DFT results

Calculations on the reaction Mo(CH2CHCH2)Cp(CO)2* → Mo(CH2CHCH2)(CO)2* + (Cp)* on Mo(321) with r2SCAN+rVV10//rev-vdW-DF2 (remark: this method puts whole depositions too far uphill) yield a reaction energy (each species adsorbed separately) of -1.68 eV.

With r2SCAN+rVV10, we obtain for the reaction SiMe3(NMe2) → SiMe3* + NMe2* (dissociative adsorption) on pristine TiN(100) surface (1.16 nm² cell) (remark: not checked against measurements) a reaction energy (from the separated reactants to the product) of -0.57 eV and a reaction energy (from the separated reactants to the product, at the best site found) of -0.93 eV.